| crystal | space group | system | functional | E_form [eV] |
|---|---|---|---|---|
| BaCuInF7 | C2/c, monoclinic | neutral F-site vacancy (V_F), Wyckoff site 8f, x = 0.12, y = 0.38, z = 0.01, F-rich chemical potential | r²SCAN | 4.16 |